alpha-manganese(II) molybdate | HSE06 | calculated min. direct gap 3.81 eV | crystallographic density Dx 4.12 g/cc | signed distance to the hull of all other phases (positive above) -101 meV/atom [lab value: density = 4.05 g/cm³]
AgCdAlTe3 (I-42d) | HSE06 | calculated min. direct gap 1.73 eV
monoclinic SiBrCl₂ (C2/m, #12) | HSE06 | calculated min. direct gap 6.00 eV | crystallographic density Dx 1.80 g/cc | signed distance to the hull of all other phases (positive above) 16 meV/atom
Ba2Cu2S3 (C2/m) | HSE06 | calculated min. direct gap 2.13 eV | calculated SOC-corrected band gap 1.74 eV | crystallographic density Dx 4.51 g/cc | signed distance to the hull of all other phases (positive above) 50 meV/atom